{"formula": "Ba4Pd8P3NSb4", "sg": "#107", "xc": "DFT-PBEsol", "energy of formation [eV per atom]": -0.60}
{"formula": "Ga2AlNP2", "sg": "#44", "xc": "DFT-PBE", "remark": "doubtful: it includes the strain energy of another functional's geometry", "energy of formation [eV per atom]": -0.39}